Calculated properties

GeMoSi (C2/m) / SevenNet-l3i5 (machine-learned potential) / isotropic shear modulus μ (Hill approximation): 80.63 GPa / Young's modulus E in the Hill approximation: 212.3 GPa / ν$_H$: 0.317 / speed of sound (longitudinal, polycrystalline): 6.337 km s⁻¹ / v$_t$ (polycrystal): 3.282 km s⁻¹ / Debye characteristic temperature from elastic data: 448.1 K